Q: What does DD-PBE0 on r2SCAN geometries give for an Cu atom dissolved interstitially in amorphous SnO₂ (E_F − E_VBM = E_g/2) (remark: not checked against measurements; a learned potential made the glass)?
A: The energetically favored charge state is 2 e.

Task: estimate the HSE06 on r2SCAN geometries result for the Ga vacancy at the threading screw (c-type) dislocation in GaN (P63mc) (Burgers vector [0001], line along [0001], lowest core structure found, one defect per 10.4 Å of line) (remark: not checked against measurements).
Answer: stable q (core site, E_F − E_V = E_g/2) 1 e, equilibrium charge state q in the bulk for E_F = E_VBM + E_g/2 -1 e, charge transition level ε(+1/0) at the dislocation core, relative to the bulk VBM 1.83 eV, charge transition level ε(0/-1) at the dislocation core, relative to the bulk VBM 2.11 eV, ε(+1/0) − E_VBM in the bulk 0.71 eV and ε(0/-1) − E_VBM in the bulk 1.47 eV

Task: estimate the HSE06 on r2SCAN geometries result for an added zinc atom in borosilicate glass with B:Si = 4:15 (E_F − E_VBM = E_g/2) (remark: not checked against measurements; the glass is a bond-switching model; no lower charge was tried).
Answer: energetically favored charge state 0.00 e

Q: What does PBEsol on r2SCAN geometries give for Na dissolved interstitially in low-k organosilicate glass (SiCOH) with two CH3 groups for every three Si (E_F − E_VBM = E_g/2) (remark: not checked against measurements; the glass is a bond-switching model)?
A: The energetically favored charge state is 1 e.

Q: What does HSE06 on r2SCAN geometries give for the K interstitial defect in hydrogenated a-C with 36 at.% H (E_F − E_VBM = E_g/2) (remark: not checked against measurements; the glass is a bond-switching model)?
A: The energetically favored charge state is 1 e.

Task: estimate the PBEsol on r2SCAN geometries result for an interstitial Tl atom in amorphous hydrogenated silicon carbonitride, a-SiCN:H, containing 39 at.% H (E_F − E_VBM = E_g/2) (remark: not checked against measurements; the glass is a bond-switching model).
Answer: energetically favored charge state 1 e

Task: estimate the r2SCAN+rVV10 on r2SCAN geometries result for an Co atom dissolved interstitially in amorphous TiO₂ (E_F − E_VBM = E_g/2) (remark: not checked against measurements; a learned potential made the glass).
Answer: energetically favored charge state 2 e

Q: What does PBEsol on r2SCAN geometries give for an Rh atom dissolved interstitially in amorphous Al₂O₃ (E_F − E_VBM = E_g/2) (remark: not checked against measurements; a learned potential made the glass; this method may prefer other sites)?
A: The energetically favored charge state is 1 e.

Q: What does HSE06 on r2SCAN geometries give for one extra Mo atom in porous carbon-doped silicon oxide (SiCOH) with two methyl groups for each three Si (E_F − E_VBM = E_g/2) (remark: not checked against measurements; the glass is a bond-switching model; a higher charge may be more stable)?
A: The energetically favored charge state is 1 e.

Q: What does r2SCAN+rVV10 on r2SCAN geometries give for an extra Mg atom in amorphous MgSiO3 (Fermi level at mid-gap) (remark: not checked against measurements; a learned potential made the glass)?
A: The energetically favored charge state is 2 e.

Q: What does HSE06 on r2SCAN geometries give for Rh_Si at a Lomer edge dislocation in elemental silicon (Si) (#227) (Burgers vector 1/2⟨110⟩, line along ⟨110⟩, glide plane (001), core structure: 5/7 ring, one defect per 15.4 Å of line) (remark: not checked against measurements; the crystal between the cell's cores is strongly sheared)?
A: The stable q (core site, E_F − E_V = E_g/2) is -1 e, the equilibrium charge state q in the bulk for E_F = E_VBM + E_g/2 is 1 e, the charge transition level ε(+1/0) at the dislocation core, relative to the bulk VBM is 0.29 eV, the charge transition level ε(0/-1) at the dislocation core, relative to the bulk VBM is 0.32 eV, the ε(+1/0) − E_VBM in the bulk is 0.59 eV and the ε(0/-1) − E_VBM in the bulk is 0.88 eV.

Task: estimate the HSE06 on r2SCAN geometries result for an Al atom dissolved interstitially in amorphous WO₃ (E_F − E_VBM = E_g/2) (remark: not checked against measurements; a learned potential made the glass).
Answer: energetically favored charge state 3 e

Q: What does r2SCAN meta-GGA give for an extra Al atom in amorphous Zn2SiO4 (Fermi level at mid-gap) (remark: not checked against measurements; a learned potential made the glass)?
A: The energetically favored charge state is 3 e.

Task: estimate the r2SCAN+rVV10 on r2SCAN geometries result for an extra In atom in hydrogenated amorphous silicon, with 10% H (Fermi level at mid-gap) (remark: not checked against measurements; a learned potential made the glass; the cell was lower at charge 0, which isn't counted).
Answer: energetically favored charge state 1 e

Task: estimate the r2SCAN+rVV10 on r2SCAN geometries result for an K atom dissolved interstitially in amorphous Nb₂O₅ (E_F − E_VBM = E_g/2) (remark: not checked against measurements; a learned potential made the glass).
Answer: energetically favored charge state 1 e

Task: estimate the DD-PBE0 on r2SCAN geometries result for an extra Na atom in borosilicate glass with four B to 15 Si (Fermi level at mid-gap) (remark: not checked against measurements; the glass is a bond-switching model).
Answer: energetically favored charge state 1 e